* zinc-blende carborundum, C_Si–O_C complex, 3C polytype, charge +1, spin 1/2, about C3v symmetry, nucleus: Si with 4 C at 1.87 to 1.92 Å, 2.67 Å from the atom with the most spin, mean of 3 alike: DD-PBE0 on HSE06 geometries Voronoi spin population of the atom 0.030 electrons
* monoclinic HfO2 (P21/c), W on Hf's site next to a vacancy of O, charge +1, spin 1/2, on the O site with 4 Hf at a mean 2.20 Å, about C1 symmetry, nucleus: Hf with 7 O at 2.03 to 2.26 Å, 3.55 Å from the atom with the most spin: r2SCAN on HSE06 geometries Voronoi spin population of the atom 0.002 electrons